Task: estimate the r2SCAN+rVV10 result for a surface Ir atom (bonded to H and 9 Ir, and to Si of the adsorbate; 0.2 Å above the adsorbate-free surface's top heavy atom; one of 3 alike) beside reacted SiH3Cl (split into ClSi (on Ir) and 3 × H (on Ir)) on bare Ir(111) (coverage 0.98 per nm²) (remark: other products may be lower).
Answer: iridium–hydrogen bond length 1.59 Å, min. Ir-Ir bond distance 2.66 Å, d$_{max}$(Ir–Ir) 2.89 Å and Ir(surface)-Si(adsorbate) bond distance 2.31 Å